Simulation summary

Calculations on CsTi2As2O in Pmmn with r2SCAN yield a density ρ of 3.91 g/cm^3, an E_compound − E_competing phases of 142 meV atom⁻¹, a cohesive energy per atom of 4.52 eV per atom and a N(EF) of 0.12 per eV per atom.
With r2SCAN+rVV10, we obtain for IrPS in Pca21 a density ρ of 9.37 g/cm^3, an E_compound − E_competing phases of -220 meV atom⁻¹ and a cohesive energy per atom of 5.64 eV per atom. Experimentally, IrPS (pyrite type) has a density of 9.4 g/cm³ (298 K, X-ray density).
With r2SCAN, we obtain for Cd2ZnBeTe4 in I-4 a density ρ of 5.62 g/cm^3, an E_compound − E_competing phases of 15 meV atom⁻¹ and a cohesive energy per atom of 2.59 eV per atom.
With r2SCAN+U, we obtain for GeMoO5 in C2/c a density ρ of 4.34 g/cm^3 and an E_compound − E_competing phases of 130 meV atom⁻¹.
Calculations on Cu3Mg16O19 in P1 with r2SCAN+U yield a density ρ of 4.14 g/cm^3 and an E_compound − E_competing phases of 30 meV atom⁻¹.
Calculations on Zr4In2C3 in P-3m1 with r2SCAN+rVV10 yield a density ρ of 6.97 g/cm^3, an E_compound − E_competing phases of 37 meV atom⁻¹, a cohesive energy per atom of 6.62 eV per atom and a N(EF) of 0.46 per eV per atom.
Calculations on CuVS3 in Pnma with r2SCAN yield a density ρ of 3.88 g/cm^3, an E_compound − E_competing phases of 81 meV atom⁻¹ and a cohesive energy per atom of 4.21 eV per atom.
With HSE06, we obtain for Cu4Si4As4SeS3 in Pm (no spin) a density ρ of 4.43 g/cm^3.
With r2SCAN, we obtain for LiBa2Sr4CuZnSc4O10Te4 in C222 a density ρ of 5.41 g/cm^3, an E_compound − E_competing phases of 37 meV atom⁻¹ and a cohesive energy per atom of 5.41 eV per atom.
With r2SCAN, we obtain for Ca6Mg20In3 in R-3m a density ρ of 2.36 g/cm^3, an E_compound − E_competing phases of 22 meV atom⁻¹, a cohesive energy per atom of 2.02 eV per atom and a N(EF) of 0.52 per eV per atom.
With r2SCAN, we obtain for Sr23O22(O2)2 in P4mm a density ρ of 4.76 g/cm^3, an E_compound − E_competing phases of 41 meV atom⁻¹ and a cohesive energy per atom of 5.12 eV per atom.
With r2SCAN, we obtain for Zr2CdC in P63/mmc a density ρ of 6.94 g/cm^3, an E_compound − E_competing phases of 29 meV atom⁻¹, a cohesive energy per atom of 5.64 eV per atom and a N(EF) of 0.53 per eV per atom.
Calculations on Ti2CuAl3 in R-3m with r2SCAN yield a density ρ of 4.40 g/cm^3, an E_compound − E_competing phases of -6 meV atom⁻¹, a cohesive energy per atom of 4.45 eV per atom and a N(EF) of 0.40 per eV per atom.
Calculations on K2CaAu3As3 in P63/mmc with r2SCAN yield a density ρ of 6.64 g/cm^3, an E_compound − E_competing phases of 37 meV atom⁻¹, a cohesive energy per atom of 3.16 eV per atom and a N(EF) of 0.30 per eV per atom.
With r2SCAN, we obtain for Na2TaW5N8 in P-6m2 a density ρ of 12.39 g/cm^3, an E_compound − E_competing phases of 3 meV atom⁻¹, a cohesive energy per atom of 6.20 eV per atom and a N(EF) of 0.23 per eV per atom.
Calculations on Cs12Br13 in C2/m with r2SCAN+rVV10 yield a density ρ of 4.25 g/cm^3, an E_compound − E_competing phases of 23 meV atom⁻¹ and a cohesive energy per atom of 3.10 eV per atom.
Calculations on Cu2GeTeSe2 in Imm2 with r2SCAN yield a density ρ of 5.79 g/cm^3, an E_compound − E_competing phases of 11 meV atom⁻¹, a cohesive energy per atom of 3.40 eV per atom and a N(EF) of 0.03 per eV per atom.
With r2SCAN+rVV10, we obtain for ZnInGa2As3Te in Pc a density ρ of 5.54 g/cm^3, an E_compound − E_competing phases of 24 meV atom⁻¹ and a cohesive energy per atom of 3.18 eV per atom.
With r2SCAN, we obtain for NiCu2Al3 in R3m a density ρ of 5.41 g/cm^3, an E_compound − E_competing phases of 90 meV atom⁻¹, a cohesive energy per atom of 4.19 eV per atom and a N(EF) of 0.30 per eV per atom.
With r2SCAN, we obtain for Na8GaAl4HSi6BO26F in P1 a density ρ of 2.53 g/cm^3, an E_compound − E_competing phases of 26 meV atom⁻¹ and a cohesive energy per atom of 5.55 eV per atom.
Calculations on CuIn2PS2 in I-4m2 with r2SCAN yield a density ρ of 4.73 g/cm^3, an E_compound − E_competing phases of 16 meV atom⁻¹ and a cohesive energy per atom of 3.53 eV per atom.
Calculations on BaY2Hf4Te12 in C2/m with r2SCAN yield a density ρ of 6.15 g/cm^3, an E_compound − E_competing phases of 34 meV atom⁻¹ and a cohesive energy per atom of 4.59 eV per atom.
With r2SCAN, we obtain for Ba4Nb3F23 in Cc a density ρ of 4.71 g/cm^3, an E_compound − E_competing phases of 19 meV atom⁻¹ and a cohesive energy per atom of 5.37 eV per atom.
With r2SCAN+U, we obtain for Fe3Al2Si3O12 in Cc a density ρ of 4.31 g/cm^3 and an E_compound − E_competing phases of -2 meV atom⁻¹. Experiment gives Fe3Al2Si3O12 (garnet, Ia-3d) a density of 4.32 g/cm³.
Calculations on Cs8BaNi5Te10 in Cm with r2SCAN+rVV10 yield a density ρ of 5.36 g/cm^3, an E_compound − E_competing phases of 81 meV atom⁻¹ and a cohesive energy per atom of 3.27 eV per atom.
With r2SCAN, we obtain for MoO3 in Pc a density ρ of 4.09 g/cm^3, an E_compound − E_competing phases of 24 meV atom⁻¹ and a cohesive energy per atom of 5.58 eV per atom. Experimentally, MoO3 (molybdite, Pnma) has a density of 4.72 g/cm³. Experimentally, MoO3 (rhombic, Pnma) has a cohesive energy of 5.5367 eV per atom (0 K).
Calculations on Lu4Co7Ga in P-3m1 with r2SCAN yield a density ρ of 10.76 g/cm^3, an E_compound − E_competing phases of 6 meV atom⁻¹, a cohesive energy per atom of 4.70 eV per atom and a N(EF) of 0.67 per eV per atom.
With r2SCAN, we obtain for CaAgPO4 in Cmcm a density ρ of 4.49 g/cm^3, an E_compound − E_competing phases of 21 meV atom⁻¹ and a cohesive energy per atom of 5.20 eV per atom.
With r2SCAN, we obtain for LaCu3As2 in C2/m a density ρ of 7.59 g/cm^3, a cohesive energy per atom of 4.16 eV per atom and a N(EF) of 0.05 per eV per atom.
With r2SCAN+rVV10, we obtain for Na2HgSn2F12 in R-3 a density ρ of 4.97 g/cm^3, an E_compound − E_competing phases of 3 meV atom⁻¹ and a cohesive energy per atom of 3.88 eV per atom.
Calculations on CoSiTe in P21/c with r2SCAN+rVV10 yield a density ρ of 7.05 g/cm^3, an E_compound − E_competing phases of 158 meV atom⁻¹ and a cohesive energy per atom of 4.28 eV per atom.
With LAK, we obtain for Ba16Sr16Mg15SiP32 in Cm a density ρ of 3.53 g/cm^3 and an E_compound − E_competing phases of 75 meV atom⁻¹.